ScHgGaO₄ (11-20) surface [R3m, #160], 6.7 Å film / PBEsol / surface energy σ 0.7 J/m²
ilmenite-type NiTiO₃ (0001) surface, 4.6 Å film / PBEsol+U (remark: doubtful: it includes the strain energy of another functional's geometry) / surface energy σ 2.2 J/m²
TiSi (010) surface [Cmmm, #65], 6.2 Å film / r2SCAN / surface energy σ 1.1 J/m²
VPtSi (110) surface [F-43m, #216], 8.2 Å film / SevenNet-l3i5 (machine-learned potential) / surface energy σ 1.4 J/m²
IrCoGeSi [P21], (001) surface, 9.6 Å film / r2SCAN (remark: doubtful: it includes the strain energy of another functional's geometry) / surface energy σ 1.5 J/m²
Ti2O3 [R-3c], (0001) surface, 4.6 Å film / r2SCAN / surface energy σ 1.3 J/m²
In₂AlAs₂Sb (010) surface [Imm2, #44], 4.3 Å film / LDA / surface energy σ 0.6 J/m²
D022-ordered CrNi₃ (100) surface, 5.2 Å film / revPBE (remark: not the ground state; doubtful: it includes the strain energy of another functional's geometry) / surface energy σ 2.5 J/m²
NiAgCu₂ (100) surface [I-4m2, #119], 7.4 Å film / PBEsol / surface energy σ 1.7 J/m²
CoPd2Ni [Pmmm], (110) surface, 8.5 Å film / PET-OMat-S (machine-learned potential) / surface energy σ 1.5 J/m²
Lu₄S₅O (100) surface [C2, #5], 19.6 Å film / PBEsol / surface energy σ 0.7 J/m²
ordered Sn₀.₅Ge₀.₅O₂ (100) surface [P-42₁m, #113], 9.2 Å film / CHGNet 0.3.0 (machine-learned potential) / surface energy σ 0.7 J/m²